Calculations on an O atom (bonded to 3 Ga; 3.48 Å from the defect) at an O vacancy holding two H (charge 0; as two H on metals; the missing O was bonded to 3 Ga; nearest metals Ga at 1.9 Å, Ga at 2.0 Å, Ga at 2.1 Å, Ga at 3.7 Å and Ga at 3.9 Å) in amorphous In-Ga oxide (In:Ga = 1:5) with r2SCAN meta-GGA (remark: not checked against measurements; a learned potential made the glass; with the core hole its sign may differ) yield an initial-state O 1s binding-energy shift (relative to its element's mean in the defect-free film) of 0.11 eV and an initial-state O 1s binding-energy shift (relative to the same atom without the defect) of 0.13 eV.